DFT results

O1 Zn2 Zr4 (space group No. 12)
functional: phonons alone in r2SCAN, at 300 K
r2SCAN electron mean free path at room temperature: 1.8 nm

Sn1 Sr2 (space group No. 62)
functional: an independent-particle absorption spectrum (r2SCAN, shifted to HSE06's gap)
calculated absorption onset relative to the band gap: 0.56 eV
optical birefringence at 589 nm: 0.790
refractive index n (λ = 589 nm): 3.77

O3 Sn2 (space group No. 148), temperature: 300, carriers: holes, doping: 19
functional: phonons at Γ and the response to a field (r2SCAN+rVV10)
DC dielectric constant specified in the AMSET settings: 9.2
effective polar phonon energy: 59 meV

Ag2ZnSiSeS3 (space group Cm)
functional: DD-RSH-CAM with spin-orbit coupling
calculated DD-RSH-CAM direct–fundamental gap difference E_g,dir − E_g: 0.15 eV

Ga4 O11 Sc4 (space group No. 1)
functional: Boltzmann equation in r2SCAN
wave-like tunneling fraction of the lattice thermal conductivity at room temperature from the Boltzmann transport equation with r2SCAN: 32.43 %
ratio of maximum to minimum directional lattice thermal conductivity at room temperature from the Boltzmann transport equation with the r2SCAN functional: 1.23
lowest principal lattice thermal conductivity at room temperature from the phonon Boltzmann equation with r2SCAN force constants: 2.53 W/mK
mean relative spectral width of the phonon modes at room temperature from Boltzmann transport theory at the r²SCAN level: 4.03 %
Tr(κ_L)/3 at room temperature from DFT (r2SCAN) and the Boltzmann transport equation: 2.84 W/mK
r2SCAN orientationally averaged lattice thermal conductivity κ_lat for 20 nm grains at room temperature: 1.97 W/mK

Ba6ThO8 (space group Fm-3m)
functional: r2SCAN
lattice thermal conductivity along the a axis at room temperature from the Boltzmann transport equation with r2SCAN: 1.58 W/mK
lattice thermal conductivity along the b axis at room temperature (BTE, r2SCAN): 1.58 W/mK
c-axis phonon thermal conductivity κ_ph at room temperature (Boltzmann transport equation, r²SCAN meta-GGA): 1.58 W/mK
κ-weighted median phonon MFP (r2SCAN, BTE, 300 K): 5.1 nm
isotope-pure κ_ph at room temperature, averaged over directions (BTE, r2SCAN): 1.58 W/mK
fractional four-phonon contribution to the inverse lifetime of heat-carrying phonons at room temperature from Boltzmann transport theory at the r2SCAN level: 15.1 %

Gd1 K2 O8 Rb1 V2 (space group No. 164)
functional: r2SCAN+U
remark: the magnetic order is undecided
total magnetic moment per atom: 0.50 μ_B/atom

NbSiO4 (space group I41/amd)
functional: r2SCAN
shear modulus: 87 GPa
E: 230 GPa